DFT results

| compound | symmetry | method | result |
|---|---|---|---|
| La$_5$Y$_3$Se$_8$ | R$\bar{3}$m | r²SCAN+rVV10 | imaginary dielectric function ε$_2$ (interband only) at 3 eV 1.4; imaginary dielectric function ε$_2$ (interband only) at 5 eV 6.4 |
| UCo$_5$ | R$\bar{3}$m | r²SCAN | imaginary dielectric function ε$_2$ (interband only) at 3 eV 20; imaginary dielectric function ε$_2$ (interband only) at 5 eV 8.6 |
| Ca$_2$GaBr | P2$_1$/m | r²SCAN+rVV10 | imaginary dielectric function ε$_2$ (interband only) at 3 eV 7.6; imaginary dielectric function ε$_2$ (interband only) at 5 eV 3.8 |
| Ca$_4$Pt$_3$Ge | Pmm2 | r²SCAN | imaginary dielectric function ε$_2$ (interband only) at 0.5 eV 28; imaginary dielectric function ε$_2$ (interband only) at 0.75 eV 23; imaginary dielectric function ε$_2$ (interband only) at 1 eV 20; imaginary dielectric function ε$_2$ (interband only) at 1.25 eV 17; imaginary dielectric function ε$_2$ (interband only) at 1.5 eV 15; imaginary dielectric function ε$_2$ (interband only) at 2 eV 14 |